DFT results

With r2SCAN+rVV10, we obtain for the reaction Rh(acac)3 → C15H20O6Rh* + H* (by C-H scission; Rh(acac)3 = tris(acetylacetonato)rhodium) at a full inhibitor layer of (dimethylamino)trimethylsilane (bound by SiMe3(NMe2) → SiC5H14N* + ½ H2; 1.9 per nm²), less one molecule per cell, on clean (0001) facet of Ru (1.57 nm² supercell) (remark: not checked against measurements) a reaction energy (from the separated reactants to the adsorbed products) of -2.51 eV.

With transition-state theory on optB88-vdW//r2SCAN+rVV10, we obtain for bis(ethylcyclopentadienyl)ruthenium adsorbed on a full inhibitor layer of ethanethiol (bound by EtSH → C2H5S* + ½ H2; 5.0 per nm²), less one molecule per cell, on clean TiN (100) facet (10 Pa gas pressure, 1.78 nm² cell) (remark: not checked against measurements; with estimated vibrations) a log10 of the equilibrium fractional coverage by the intact molecule, ignoring reactions (250 °C) of -3.9.

Calculations on bis(tert-butylimido)bis(dimethylamido)molybdenum adsorbed on wz-CoO(0001) with 5.7 bridging OH nm⁻², as a model of the native oxide on cobalt (1.40 nm² supercell) with HSE06-D3(BJ)//r2SCAN+rVV10 (remark: not checked against measurements) yield a molecular adsorption energy (negative if bound) of -1.63 eV.

Calculations on the reaction Hf(NMe2)4 → C8H23HfN4* + H* (by C-H scission, on the surface's metal atoms; Hf(NMe2)4 = tetrakis(dimethylamido)hafnium) at a full inhibitor layer of (dimethylamino)trimethylsilane (bound by SiMe3(NMe2) → SiC3H9* + C2H6N*; 1.2 per nm²) on W(110), with half a layer of O in threefold hollows (2×1) (1.70 nm² cell) with rev-vdW-DF2//r2SCAN+rVV10 (remark: not checked against measurements; a product has no bond to the surface, and might desorb) yield a reaction energy (from the separated reactants to the adsorbed products) of -0.04 eV.

With transition-state theory on r2SCAN+rVV10, we obtain for the reaction Ru(PhEt)(Et-chd) → Ru(PhEt)* + Et-chd (with further changes of bonds; Ru(PhEt)(Et-chd) = (1-ethyl-1,4-cyclohexadiene)(ethylbenzene)ruthenium) on OH-functionalized 4H-SiC(0001) with one group on each top-layer Si atom (10 Pa gas pressure, 0.98 nm² cell) (remark: this method missed its lab check on sticking probabilities; a lower path may exist; crowded by its periodic images; from a constrained structure, not a true saddle; on the hexagonally stacked one of this polytype's two terraces; with estimated vibrations) a Arrhenius activation energy of the reaction from the adsorbed state (250 °C) of 2.70 eV, a log10 of the prefactor of the reaction from the adsorbed state in s⁻¹ (250 °C) of 12.8 and a log10 of the rate constant of the reaction from the adsorbed state in s⁻¹ (250 °C) of -13.2.

Calculations on bis(ethylcyclopentadienyl)ruthenium adsorbed on a full inhibitor layer of butylphosphonic acid (bound by BuPO3H2 + OH* → PC4H10O3* + H2O; 3.8 per nm²), less one molecule per cell, on disordered RuO2 layer on Ru(0001), with 3.8 OH per nm² (a model of ruthenium's native oxide) (1.57 nm² cell) with r2SCAN+rVV10 (remark: one patch of a glass that a learned potential made; the reference layer relaxed to a lower form) yield a shortest distance from the molecule's H to an inhibitor's H of 2.07 Å, a height of the precursor's Ru above the undisturbed layer's top heavy atom of -0.2 Å and a net Bader charge of the adsorbed molecule of 0.23 e.

With transition-state theory on rev-vdW-DF2//r2SCAN+rVV10, we obtain for the reaction O-[C5H13O2Si]* + MoO2Cl2 → O-MoO2Cl* + [C5H13O2Si]Cl at a full inhibitor layer of trimethoxy(propyl)silane (bound by Si(nPr)(OMe)3 + H* → SiC5H13O2* + CH4O; 2.0 per nm²) on amorphous WO3 with 4.1 OH per nm² (a model of tungsten's native oxide) (1.46 nm² cell, gas at 10 Pa) (remark: not checked against measurements; an unconfirmed saddle; one patch of a glass that a learned potential made; with estimated vibrations) a log10 of the rate constant of the reaction from the adsorbed state in s⁻¹ (400 °C) of 0.0.

Calculations on aniline adsorbed on bare CoSi2(111), ending in a Si-Co-Si trilayer (1.10 nm² cell) with rev-vdW-DF2//r2SCAN+rVV10 (remark: not checked against measurements) yield a molecular adsorption energy (negative if bound) of -1.04 eV.

With rev-vdW-DF2//r2SCAN+rVV10, we obtain for the reaction [C6H6N]* + Hf(MeCp)2Me2 → Me* + [C6H6N]Hf(MeCp)2Me (Hf(MeCp)2Me2 = dimethylbis(methylcyclopentadienyl)hafnium) at a full inhibitor layer of aniline (bound by aniline → C6H6N* + ½ H2; 5.4 per nm²), less one molecule per cell, on clean (111) facet of Cu (1.48 nm² supercell) (remark: not checked against measurements; a higher saddle may lie on the way; a lower path may exist; a surface atom is drawn up, over an unknown barrier; an inhibitor lifts off the surface, over an unknown barrier; an unconfirmed saddle) a transition-state energy (relative to the separated reactants) of 1.51 eV and an activation barrier (from the adsorbed state) of 2.12 eV.

Calculations on the reaction [C4H9S]* + Hf(NMe2)4 → NMe2* + [C4H9S]Hf(NMe2)3 (Hf(NMe2)4 = tetrakis(dimethylamido)hafnium) at a full inhibitor layer of butanethiol (bound by BuSH + OH* → C4H9S* + H2O; 5.8 per nm²), less one molecule per cell, on hydroxylated hexagonal La2O3(0001), with 10.0 OH per nm² (1.20 nm² cell) with ωB97M-V//r2SCAN+rVV10 (remark: not checked against measurements; from a constrained structure, not a true saddle; other bonds change too; the slab has a lower form; the surface has many forms, and lower ones may exist) yield a transition-state energy (relative to the separated reactants) of 3.15 eV and an activation barrier (from the adsorbed state) of 4.04 eV.

Calculations on methoxo(methyl)bis(methylcyclopentadienyl)hafnium adsorbed on α-cristobalite SiO2(101) with 4.9 single silanols per nm² (1.63 nm² cell, gas at 10 Pa) with transition-state theory on r2SCAN+rVV10 (remark: not checked against measurements) yield a log10 of the equilibrium fractional coverage by the intact molecule, ignoring reactions (250 °C) of -5.6.

Calculations on the reaction Mo(cht)(CO)3 → Mo(cht)(CO)2* + CO* (Mo(cht)(CO)3 = tricarbonyl(cycloheptatriene)molybdenum) on clean (0001) facet of Co (0.84 nm² supercell) with r2SCAN+rVV10 yield a Bader charge of the reacting Co atom at the transition state of 0.12 e, a Bader charge of the reacting Mo atom at the transition state of 1.26 e and a Bader charge of the reacting C atom at the transition state of 0.50 e.

Calculations on the reaction Ru(C6H6)(chd·H)* + H2 → Ru(chd·H)(H2)* + C6H6 (with the co-reactant's H-H bond parted) on amorphous Al$_{2}$O$_{3}$ with 7.2 OH per nm² after the reaction O-H* + Ru(C$_{6}$H$_{6}$)(chd) → O-Ru(C$_{6}$H$_{6}$)(chd·H)* (10 Pa gas pressure, 1.11 nm² cell) with transition-state theory on HSE06-D3(BJ)//r2SCAN+rVV10 (remark: not checked against measurements; a higher saddle may lie on the way; a lower path may exist; one patch of a glass that a learned potential made; the slab has a lower form; with estimated vibrations) yield a log10 of the net rate per site in s⁻¹, ignoring competing reactions (150 °C) of -7.2, a log10 of the net rate per site in s⁻¹, ignoring competing reactions (250 °C) of -5.1, a log10 of the net rate per site in s⁻¹, ignoring competing reactions (350 °C) of -3.6 and a log10 of the net rate per site in s⁻¹, ignoring competing reactions (450 °C) of -2.6.

With transition-state theory on r2SCAN+rVV10, we obtain for the reaction C3H9Si* + H2 → C3H10Si + H* at a full inhibitor layer of (diethylamino)trimethylsilane (bound by SiMe3(NEt2) → C4H10N* + SiC3H9*; 1.3 per nm²) on bare Mo(110) (1.54 nm² cell, gas at 10 Pa) (remark: this method missed its lab check on layers' densities and losses; a barrierless path may exist; a lower path may exist; the adsorbed product is no minimum; the saddle may be that of another motion) a log10 of the net rate per site in s⁻¹, ignoring competing reactions (150 °C) of -6.6, a log10 of the net rate per site in s⁻¹, ignoring competing reactions (250 °C) of -2.5, a log10 of the net rate per site in s⁻¹, ignoring competing reactions (350 °C) of -1.6 and a log10 of the net rate per site in s⁻¹, ignoring competing reactions (450 °C) of -0.9.

With transition-state theory on ωB97M-V//r2SCAN+rVV10, we obtain for the reaction F* + HfCp(NMe2)3 → NMe2* + Hf(C5H5)F(NMe2)2 (HfCp(NMe2)3 = (cyclopentadienyl)tris(dimethylamido)hafnium) on a-HfO$_{2}$ with 6.7 F/nm² (10 Pa gas pressure, 1.19 nm² cell) (remark: not checked against measurements; one patch of a glass that a learned potential made; the slab has a lower form) a Arrhenius activation energy of desorption of the gaseous product (250 °C) of 1.53 eV and a log10 of the rate constant of desorption of the gaseous product in s⁻¹ (250 °C) of 5.6.

Calculations on MoCl5 adsorbed on a full inhibitor layer of trimethoxy(propyl)silane (bound by Si(nPr)(OMe)3 + H* → SiC5H13O2* + CH4O; 1.6 per nm²) on a-Ta$_{2}$O$_{5}$ with a surface OH coverage of 4.7 per nm² (1.27 nm² supercell) with transition-state theory on r2SCAN+rVV10 (remark: not checked against measurements; one patch of a glass that a learned potential made; the slab has a lower form; with estimated vibrations) yield a Arrhenius activation energy of molecular desorption (400 °C) of 1.16 eV, a log10 of the prefactor of molecular desorption in s⁻¹ (400 °C) of 17.6, a log10 of the rate constant of molecular desorption in s⁻¹ (250 °C) of 6.5, a log10 of the rate constant of molecular desorption in s⁻¹ (400 °C) of 9.0 and a log10 of the rate constant of molecular desorption in s⁻¹ (550 °C) of 10.5.

With transition-state theory on rev-vdW-DF2//r2SCAN+rVV10 (no better than guessing on published processes), we obtain for the initial uptake of HfCl4 with no inhibitor on bare Cu(111) versus β-Si3N4(0001) with 6.0 Cl and 6.0 NH per nm² (precursor pressure at the surface 10 Pa) (remark: this method missed its lab check on sticking probabilities; first steps on ideal surfaces, not a film's selectivity; the limits are for a further step that takes 1 s or no time; this approach missed its lab check on selectivity; uptake on chlorinated Si3N4 may be too low) a lower limit of log10 of the uptake rate on Cu(111) over that on chlorinated Si3N4 (150 °C) of 35.4, a lower limit of log10 of the uptake rate on Cu(111) over that on chlorinated Si3N4 (250 °C) of 26.4, a lower limit of log10 of the uptake rate on Cu(111) over that on chlorinated Si3N4 (350 °C) of 20.3, a upper limit of log10 of the uptake rate on Cu(111) over that on chlorinated Si3N4 (150 °C) of 44.2, a upper limit of log10 of the uptake rate on Cu(111) over that on chlorinated Si3N4 (250 °C) of 36.6 and a upper limit of log10 of the uptake rate on Cu(111) over that on chlorinated Si3N4 (350 °C) of 31.3.

Calculations on the reaction Ru(tmm)(CO)3 → Ru(tmm)(CO)2* + CO (Ru(tmm)(CO)3 = tricarbonyl(trimethylenemethane)ruthenium) at a full inhibitor layer of pinacolborane (bound by HBpin + H* → BC6H12O2* + H2; 1.7 per nm²) on amorphous Si3N4 with 4.3 NH2 and 4.3 NH per nm² (1.16 nm² cell) with rev-vdW-DF2//r2SCAN+rVV10 (remark: not checked against measurements; a spectator ligand has slipped on or left its metal; its edge-sharing tetrahedra may be unusually reactive; one patch of a glass that a learned potential made; the slab has a lower form) yield a reaction energy (from the separated reactants to the adsorbed products) of 1.84 eV and a reaction energy (from the separated reactants to the separated products) of 2.04 eV.

Calculations on the reaction C4H9S* → C4H8 + SH* at a full inhibitor layer of butanethiol (bound by BuSH → C4H9S* + ½ H2; 7.0 per nm²) on bare Rh(111) (0.99 nm² cell) with rev-vdW-DF2//r2SCAN+rVV10 (remark: r2SCAN+rVV10 missed its lab check on layers' densities and losses; its electronic state is in doubt; r2SCAN+rVV10's magnetism here may be an artefact) yield a reaction energy (to the adsorbed products) of 0.65 eV, a reaction energy (to the separated products) of 1.03 eV and a desorption energy of the gaseous product of 0.37 eV.

With transition-state theory on rev-vdW-DF2//r2SCAN+rVV10, we obtain for MoCl5 adsorbed on a full inhibitor layer of aniline (bound by aniline → aniline*; 1.3 per nm²) on bare Ir(111) (1.59 nm² cell) (remark: not checked against measurements; with estimated vibrations) a Arrhenius activation energy of molecular desorption (400 °C) of 3.64 eV, a log10 of the rate constant of molecular desorption in s⁻¹ (250 °C) of -16.0, a log10 of the rate constant of molecular desorption in s⁻¹ (400 °C) of -8.2 and a log10 of the rate constant of molecular desorption in s⁻¹ (550 °C) of -3.2.

Calculations on the reaction C6H9* + H2 → hexyne + H* at a full inhibitor layer of 3-hexyne (bound by hexyne → C6H9* + H*; 2.6 per nm²) on bare C54-TiSi2(001) (1.57 nm² cell) with r2SCAN+rVV10 (remark: this method missed its lab check on layers' densities and losses; other bonds change too; the slab has a lower form) yield a reaction energy (from the separated reactants to the adsorbed products) of -0.39 eV, a reaction energy (from the separated reactants to the separated products) of 1.75 eV and a desorption energy of the gaseous product of 2.14 eV.

With optB88-vdW//r2SCAN+rVV10, we obtain for (2,4-dimethylpentadienyl)(ethylcyclopentadienyl)ruthenium adsorbed on pristine cubic TaN(100), distorted (1.54 nm² supercell) (remark: not checked against measurements; crowded by its periodic images; its electronic state is in doubt; the adsorbed molecule has a nearly broken bond; the ideal slab's distortion is peculiar to this cell) a molecular adsorption energy (negative if bound) of -3.16 eV.

Calculations on the reaction Ru(EtCp)2 → C14H17Ru* + H* (by C-H scission; Ru(EtCp)2 = bis(ethylcyclopentadienyl)ruthenium) at a full inhibitor layer of ethanol (bound by EtOH + OH* → C2H5O* + H2O; 3.4 per nm²) on amorphous MoO$_{3}$ with 4.1 × 10¹⁴ OH/cm² (model of Mo native oxide) (1.46 nm² supercell) with rev-vdW-DF2//r2SCAN+rVV10 (remark: not checked against measurements; its electronic state is in doubt; may be too low, as electrons probably enter the slab's coarsely sampled conduction band; one patch of a glass that a learned potential made; the reference layer relaxed to a lower form) yield a reaction energy (from the separated reactants to the adsorbed products) of -0.58 eV.

Calculations on H2 adsorbed on hydroxylated monoclinic ZrO$_{2}$(-111) (4.5 bridging OH per nm²) bearing the product of O-H* + MoO$_{2}$Br$_{2}$ → O-MoO$_{2}$Br* + HBr (1.33 nm² supercell) with HSE06-D3(BJ)//r2SCAN+rVV10 (remark: not checked against measurements) yield a molecular adsorption energy (negative if bound) of -0.20 eV.

With transition-state theory on HSE06-D3(BJ)//r2SCAN+rVV10, we obtain for tetrakis(dimethylamido)hafnium adsorbed on a full inhibitor layer of aniline (bound by aniline + OH* → C6H6N* + H2O; 4.9 per nm²), less one molecule per cell, on hydroxyl-covered wurtzite ZnO(0001) (bridging OH coverage 5.6 nm⁻²) (10 Pa gas pressure, 1.44 nm² cell) (remark: not checked against measurements; the polar slab has an unscreened field; with estimated vibrations) a log10 of the equilibrium fractional coverage by the intact molecule, ignoring reactions (250 °C) of -8.8.